Calculated properties

| Crystal | Space group | Case | Theory | Remark | Result |
|---|---|---|---|---|---|
| Br2Cl3F3 | Cm, monoclinic | +2.25% biaxial strain in the (001) plane, other dimensions held | LDA | doubtful: it relaxed to a cell whose proportions differ from the given one's by over 8% | directionally averaged hole effective mass (harmonic mean) 2.106 m_0; energy relative to the unstrained structure 2.068 meV/atom; mean in-plane normal stress in the tension-positive convention 0.691 GPa |
| Li2Sr4Mn3P6 | Cmcm | - | PBE | - | V/N 21.2 Å^3/atom |